First-principles data

Within evGW0@PBEsol, Cs2InBiBr6 in Fm-3m (+1% biaxial strain in the (001) plane) is found to have a calculated Eg of 1.77 eV. AuCu2Sn4 in C2/m was studied in optPBE-vdW, where its electronic DOS in a window of about ±0.2 eV centered on the Fermi energy equals 0.375 states/eV per atom. Within evGW@r2SCAN, Pb3SrTa2O9 in P-3m1 is found to have a calculated Eg of 3.57 eV. W2S3Se in R3m was studied in DFT-r2SCAN, where its calculated minimum direct band gap equals 1.147 eV. Cs4NiO4 in C2/m was studied in DFT-PBEsol, where its average volume per atom equals 22.5 Å3/atom. Within DFT-HSE06, PbZrTi2O7 in P21/m is found to have an avg. NN distance at the Ti site (6 neighbors) of 1.982 angstrom. Mn6SiGeC2 in I-42m (+1% biaxial strain in the (001) plane) was studied in SevenNet-l3i5 (machine-learned potential), where its average volume per atom equals 11.2 Å3/atom. GaAl2As3 in P3m1 (+1.2% biaxial strain in the (0001) plane) was studied in PET-OMat-S+D3(BJ) (machine-learned potential), where its E_strained − E_unstrained equals 3.288 meV/atom and its average in-plane stress (σxx + σyy)/2 (tensile > 0) equals 1.863 GPa. Within DFT-HSE06, LaNiO6I in P312 is found to have a unit cell dimension a of 5.197 angstrom, a lattice parameter c of 5.156 angstrom, a density ρ of 5.789 g/cm³ and a nearest-neighbor distance averaged over all atoms of 1.956 angstrom. Within DFT-PBEsol, HfTiCl6 in Fm-3m is found to have a second-order elastic constant C44 of 14.40 GPa, a highest spin moment of any atom of 1.169 μ_B, a νH of 0.264, a vL (polycrystal) of 5.007 km/s, a vt (polycrystal) of 2.837 km/s and a Debye temperature ΘD from the average sound velocity of 306.0 K. Within AM05, CsLi2I3 in P-4m2 is found to have a conduction-band effective mass of 0.32 m0. Within RPA@PBEsol, PtNi3Si2 in P-6m2 (remark: doubtful: it includes the strain energy of another functional's geometry) is found to have an enthalpy of formation of -0.39 eV/atom.